DFT results

HSE06 ΔSCF on r2SCAN+rVV10 geometries run on a-Si3N4 with 4.3 NH2 sites and 4.3 NH sites per nm² of surface, Si atom (bonded to 2 H and 2 Cl, and to N of the surface) of intact adsorbed SiH2Cl2, adsorbed at an areal density of 0.86/nm² (remark: its lab check passed, but had no case like this; one small patch, and a learned potential made the glass; the surface is metastable, as it has a lower form) finished: EB(Si 2p3/2) (adsorbate-free surface E_vac = 0, calibrated to one experimental line) = 105.97 eV, Si 2p3/2 binding energy shift relative to the substrate peak = 0.71 eV
PBEsol ΔSCF on r2SCAN+rVV10 geometries run on amorphous SiO2 surface at a coverage of 4.1 OH per nm², Si atom (in C3H7ClSi; bonded to C and Cl, and to 2 O of the surface) of the adsorbed product of the step O-H* + O-Si(nPr)Cl2* → (O)2Si(nPr)Cl* + HCl (earlier: Si(nPr)Cl3 binds at O-H and loses Cl as HCl), adsorbed at an areal density of 0.69/nm² (remark: its lab check passed, but had no case like this; one small patch, and a learned potential made the glass; the surface is metastable, as it has a lower form; the product may have lower forms) finished: EB(Si 2p3/2) (adsorbate-free surface E_vac = 0, calibrated to one experimental line) = 108.32 eV, Si 2p3/2 binding energy shift relative to the substrate peak = -0.27 eV
PBEsol ΔSCF on r2SCAN+rVV10 geometries run on clean (100) surface of silicon with p(2×2) ordering of buckled dimers, surface Si atom (bonded to 3 Si, and to B of the adsorbate; 0.3 Å below the adsorbate-free surface's top heavy atom) beside reacted BCl3 (split into BCl2 (on Si) and Cl (on Si)), adsorbed at an areal density of 0.85/nm² (remark: its lab check passed, but had no case like this; other products may be lower) finished: EB(Si 2p3/2) (adsorbate-free surface E_vac = 0, calibrated to one experimental line) = 104.44 eV, Si 2p3/2 binding energy shift relative to the substrate peak = 0.10 eV
r2SCAN ΔSCF on r2SCAN+rVV10 geometries run on bare NiSi (010) substrate (Pnma axes, b < a, c), surface Si atom (bonded to 4 Ni and Si, and to I of the adsorbate; level with the adsorbate-free surface's top heavy atom; one of 2 alike) beside reacted SiI4 (split into I2Si (on Ni and Si) and 2 × I (on Ni and Si)), adsorbed at an areal density of 0.89/nm² (remark: its lab check passed, but had no case like this; the thin slab distorts; the surface is metastable, as it has a lower form; other products may be lower) finished: binding energy of the Si 2p3/2 photoemission line (zero at the Fermi level, calibrated using one measured line) = 99.63 eV, Si 2p3/2 binding energy shift relative to the substrate peak = 0.06 eV, initial-state component of the Si 2p3/2 binding energy shift with respect to the substrate line = 0.14 eV, final-state (screening) contribution to the Si 2p3/2 binding energy shift from the substrate line = -0.08 eV
r2SCAN ΔSCF on r2SCAN+rVV10 geometries run on bare cubic TaN(100), distorted, Si atom (in H4NSi2; bonded to 3 H and N) of reacted trisilylamine (split into SiH2 (on N and Ta), 3 × H (on Ta) and H4NSi2 (on N and Ta)), coverage 0.65 per nm² (remark: its lab check passed, but had no case like this; the thin slab distorts; the surface is metastable, as it has a lower form; the slab is probably too thin, so it may be 0.4 eV off; other products may be lower) finished: binding energy of the Si 2p3/2 photoemission line (zero at the Fermi level, calibrated using one measured line) = 101.45 eV
PBEsol ΔSCF on r2SCAN+rVV10 geometries run on Ir(111) surface with a 1/4 ML (2×2) oxygen overlayer in fcc hollow sites, Si atom (bonded to 3 N and H) of intact adsorbed SiH(NMe2)3, adsorbed at an areal density of 0.98/nm² (remark: its lab check passed, but had no case like this; at best metastable, as a reacted form is lower) finished: binding energy of the Si 2p3/2 photoemission line (zero at the Fermi level, calibrated using one measured line) = 100.88 eV
PBEsol ΔSCF on r2SCAN+rVV10 geometries run on pristine CoSi2(111) terminated by a complete Si–Co–Si triple layer, surface Si atom (bonded to 3 Co and 2 Si, and to Cl of the adsorbate; level with the adsorbate-free surface's top heavy atom; one of 2 alike) beside reacted SiCl4 (split into Cl2Si (on Co) and 2 × Cl (on Co and Si)), adsorbed at an areal density of 0.91/nm² (remark: its lab check passed, but had no case like this; other products may be lower) finished: binding energy of the Si 2p3/2 photoemission line (zero at the Fermi level, calibrated using one measured line) = 99.83 eV, Si 2p3/2 binding energy shift relative to the substrate peak = 0.26 eV
PBEsol ΔSCF on r2SCAN+rVV10 geometries run on clean (001) face of TiSi2 in the C54 structure, surface Si atom (bonded to 3 Si and 4 Ti, and to N of the adsorbate; level with the adsorbate-free surface's top heavy atom) beside intact adsorbed benzotriazole, adsorbed at an areal density of 0.64/nm² (remark: its lab check passed, but had no case like this; the thin slab distorts; the surface is metastable, as it has a lower form) finished: binding energy of the Si 2p3/2 photoemission line (zero at the Fermi level, calibrated using one measured line) = 99.71 eV, Si 2p3/2 binding energy shift relative to the substrate peak = 0.55 eV